Simulation summary

CsTlBe2F8 (No. 12) by r2SCAN meta-GGA => volume per atom 16.4 Å3/atom
Cu2FeO4 (Pm) by r2SCAN+U => volume per atom 10.2 Å3/atom